{"formula": "N3Nb4", "sg": "I4/mmm, no. 139", "case": "interstitial Re", "xc": "r2SCAN", "Re Bader charge [e]": -0.49, "μ(Re) [μ_B]": 0, "relaxation volume ΔV_rel [Å³]": 18.4, "d_min(Re-N) [angstrom]": 2.30, "d_min(Re-Nb) [angstrom]": 2.36}
{"formula": "reaction Si2H6* → 2 SiH3* on Si-terminated tetragonal WSi2(112) precovered with 8.0 Cl per nm²", "case": "A = 1.24 nm²", "xc": "harmonic transition-state theory on rev-vdW-DF2", "remark": "this method missed its lab check on clean surfaces' barriers; the layer has a lower arrangement that the search missed; the surface itself rearranges; may include a further rebuilding of the surface; no saddle, and the path may rise further", "log10 γ (reaction probability per gas-phase collision with the surface, no blocking by the layer, 300 °C)": -23.1}